Simulation summary

Gd3Si5 on InGaAs2 (110) / r2SCAN meta-GGA / interfacial energy γ: -0.166 J m⁻²